We ran DFT-r2SCAN on the (113) face of LiCaB9 (space group No. 123) and found that its work function is 4.20 eV.